Computed values

Within GGA-PBE, CdZn4S4Se [R3m] is found to have a computed smallest direct gap of 0.692 eV.
Neutral V_{Te} in PtSeTe [P3m1, no. 156] (27-atom simulation cell) was studied in GGA-PBEsol (remark: doubtful), where its density of states within about 0.4 eV of the Fermi level equals 0.358 states/eV per atom.
Neutral H_{i} in zinc-blende ZnS (32-atom simulation cell, with respect to the elemental phases) was studied in SevenNet-0 (machine-learned potential), where its formation energy equals 1.15 eV.
Within revPBE, A-type Y2O3(0001) [P-3m1, no. 164] (5.9 Å thick film) is found to have a computed smallest direct gap of 4.138 eV. When bulk Y2O3 (Ia-3) is measured, the band gap is 5.6 eV (approximate value).
Within HSEsol, PbF2(001) [P2_12_12_1, no. 19] (16.1 Å thick film) is found to have an ionization potential of 7.48 eV.
Within PET-OMAD-S (machine-learned potential), GaAl2B5N8 [Pm, no. 6] is found to have a volume of 7.7 Å³ per atom.
Within GGA-PBEsol, Ti_{Hf} in monoclinic HfO2 (substitution level 1/8) is found to have a lattice constant a of 5.065 Å, a lattice constant b of 5.139 Å, a lattice constant c of 5.245 Å, a mean distance from the doped site to its 7 nearest neighbours of 2.083 Å and a change in volume per atom of -1.735 %.
α-WB(110) (6.6 Å thick film) was studied in GGA-PBE (remark: doubtful: it includes the strain energy of another functional's geometry), where its surface energy equals 2.34 J/m².
Na5Cl3Br2 [C2/m] was studied in GGA-PBEsol, where its mean electron effective mass equals 0.35 electron masses.
Within GGA-PBEsol, SiGe [C2/c] is found to have a formation energy of 0.01 eV per atom.
ScAl3O6 [R3, no. 146] was studied in GGA-PBEsol, where its bulk modulus equals 218 GPa.
AuCuIn4(100) [I422, no. 97] (10.2 Å thick film) was studied in GGA-PBEsol (remark: doubtful), where its density of states within about 0.2 eV of the Fermi level equals 0.505 states/eV per atom.
Within PBE+D3(BJ), a nanosheet of VSn2SSe5 [Cm, no. 8] (layer count 1) is found to have a density of states within about 0.2 eV of the Fermi level of 0.302 states/eV per atom.
Within r²SCAN, CaSb2 [P21/m] is found to have a density of states within about 0.2 eV of the Fermi level of 0.161 states/eV per atom.
Within r²SCAN, the (001) surface of tetragonal WSi2 [I4/mmm] (11.7 Å film) (remark: doubtful: it includes the strain energy of another functional's geometry) is found to have a surface energy of 2.66 J/m².
Within r²SCAN, the (100) surface of NaAlGe [P4/nmm] (10.4 Å film) (remark: doubtful: it includes the strain energy of another functional's geometry) is found to have a surface energy of 0.65 J/m².
CdMnSeTe [R3m, no. 160] was studied in GGA-PBEsol (remark: not the ground state), where its net magnetic moment equals 1.25 μB per atom.
ScGeSbTe4 [F222, no. 22] was studied in GGA-PBEsol, where its lattice constant a equals 8.378 Å, its lattice constant b equals 8.392 Å, its lattice constant c equals 11.72 Å, its density equals 6.043 g/cm³, its mean distance to the nearest neighbour equals 2.923 Å and its mean distance from Ge to its 6 nearest neighbours equals 2.975 Å.
Within GGA-PBEsol, Ba2SiGeO6 [P2_1, no. 4] is found to have a formation energy of -2.68 eV per atom.
Within GGA-PBE, a neutral O vacancy in KRbSn2O3 [R-3m] (28-atom cell, from the pure elements) (remark: doubtful: it includes the strain energy of another functional's geometry) is found to have a formation energy of 3.46 eV.
Neutral As_{P} (site 3 of 3) in In4Ga2P3As3 [P1, no. 1] (24-atom simulation cell) was studied in LDA, where its computed gap between filled and empty levels equals 0.031 eV.
Neutral Sr_{i} in SrAl2Si2 [P-3m1, no. 164] (45-atom simulation cell) was studied in r²SCAN, where its density of states within about 0.4 eV of the Fermi level equals 0.136 states/eV per atom.
Co2Cu(100) [I4/mmm, no. 139] (3.8 Å thick film) was studied in SevenNet-l3i5 (machine-learned potential), where its surface energy equals 2.18 J/m².
InSc3O6 [R3, no. 146] was studied in HSE, where its computed band gap equals 5.64 eV.
Within PET-MAD-S 1.6+D3(BJ) (machine-learned potential), a sheet of BiSbS3 [Cm] (2 layers) is found to have a cleavage energy of 0.29 J/m².
In substituting for Zn in Zn2GaAl3O8 [R-3m] (1 in 4) was studied in MACE-MPA-0 (machine-learned potential), where its substitution energy equals 1.19 eV.
Within GGA-PBEsol, neutral V_{S} (site 4 of 4) in W3MoS4Te4 [Pm, no. 6] (24-atom simulation cell) is found to have a density of states within about 0.4 eV of the Fermi level of 0.358 states/eV per atom.
Within GGA-PBEsol, RhCo(001) [C2/m, no. 12] (15.8 Å thick film) is found to have a surface energy of 2.65 J/m².
The (100) surface of LaSi2NbO8 [I-4m2] (3.4 Å film) was studied in GGA-PBE, where its ionization potential equals 6.74 eV.
Within GGA-PBE, B3As2Sb(100) [Imm2, no. 44] (3.5 Å thick film) is found to have an ionization potential of 5.09 eV.
Within GGA-PBEsol, In2Ga2AlP5(010) [Cm, no. 8] (7.9 Å thick film) is found to have an ionization potential of 5.40 eV.
Within LDA, a nanosheet of Ti2PbBiO6 [R3, no. 146] (layer count 1) (remark: doubtful) is found to have a work function of 2.50 eV.